DFT results

Within HSE06, Pt substituting for Pd (site 1 of 4) in Ca2Pd9Bi (space group P4/mmm) (1 in 18) is found to have a substitution energy of 0.3 eV.

Within HSE12s, a neutral Pd-on-Ni antisite (site 3 of 3) in PdNi3Se6 (space group R3) (30-atom cell) is found to have a density of states within about 0.4 eV of the Fermi level of 0.427 states/eV per atom.